We ran scalar-relativistic Hartree-Fock on the isolated neutral Be–Ge diatomic system (lowest unrestricted SCF solution located) (remark: unlike r2SCAN's) and found that its number of excess majority-spin electrons at a distance of 1 Å is 2, its number of excess majority-spin electrons at a distance of 1.4 Å is 4, its number of excess majority-spin electrons at a distance of 1.5 Å is 4, its number of excess majority-spin electrons at a distance of 1.6 Å is 4 and its number of excess majority-spin electrons at a distance of 1.8 Å is 4.
We ran scalar-relativistic r2SCAN on the isolated neutral P–Tl diatomic system (lowest unrestricted SCF solution located) and found that its number of excess majority-spin electrons at a distance of 0.25 Å is 2, its number of excess majority-spin electrons at a distance of 0.3 Å is 0.00, its number of excess majority-spin electrons at a distance of 0.35 Å is 0.00, its number of excess majority-spin electrons at a distance of 0.4 Å is 2, its number of excess majority-spin electrons at a distance of 0.45 Å is 2 and its number of excess majority-spin electrons at a distance of 0.5 Å is 2.
When the isolated neutral Li–Os diatomic system (lowest unrestricted SCF solution located) is calculated with scalar-relativistic r2SCAN, the number of excess majority-spin electrons at a distance of 0.4 Å is 1, the number of excess majority-spin electrons at a distance of 0.45 Å is 1, the number of excess majority-spin electrons at a distance of 0.5 Å is 1, the number of excess majority-spin electrons at a distance of 0.6 Å is 1, the number of excess majority-spin electrons at a distance of 0.7 Å is 1 and the number of excess majority-spin electrons at a distance of 0.8 Å is 1.
When an isolated pair of neutral Be and Sc atoms (lowest electronic state found, spin-unrestricted) is calculated with scalar-relativistic MP2 (remark: unlike r2SCAN's), the number of excess majority-spin electrons at a distance of 1.6 Å is 1.
We ran scalar-relativistic r2SCAN on the isolated neutral Ag–W diatomic system (lowest unrestricted SCF solution located) and found that its number of excess majority-spin electrons at a distance of 0.45 Å is 3, its number of excess majority-spin electrons at a distance of 0.5 Å is 3, its number of excess majority-spin electrons at a distance of 0.6 Å is 5, its number of excess majority-spin electrons at a distance of 0.8 Å is 3, its number of excess majority-spin electrons at a distance of 0.9 Å is 3 and its number of excess majority-spin electrons at a distance of 1 Å is 3.
We ran scalar-relativistic CCSD(T) on an isolated pair of neutral S and I atoms (lowest electronic state found, spin-unrestricted) (remark: unlike r2SCAN's) and found that its number of excess majority-spin electrons at a distance of 0.9 Å is 1.
We ran scalar-relativistic r2SCAN on the isolated neutral K–Ta diatomic system (lowest unrestricted SCF solution located) and found that its number of excess majority-spin electrons at a distance of 0.7 Å is 2, its number of excess majority-spin electrons at a distance of 0.8 Å is 2, its number of excess majority-spin electrons at a distance of 0.9 Å is 2, its number of excess majority-spin electrons at a distance of 1 Å is 0.00, its number of excess majority-spin electrons at a distance of 1.1 Å is 0.00 and its number of excess majority-spin electrons at a distance of 1.2 Å is 4.
We ran scalar-relativistic ωB97M-V on an isolated pair of neutral F atoms (lowest electronic state found, spin-unrestricted) (remark: unlike r2SCAN's) and found that its number of excess majority-spin electrons at a distance of 0.45 Å is 2.